Simulation summary

Nb4InC2As (P-6m2)
functional: r2SCAN
absorption cross section per unit volume of a small sphere in water from 400 to 700 nm: 11 μm²/μm³
absorption cross section per unit volume of a small sphere in water from 700 to 1350 nm: 5.8 μm²/μm³

scheelite-type NH4ReO4 (I41/a)
functional: HSE06
computed bandgap: 5.73 eV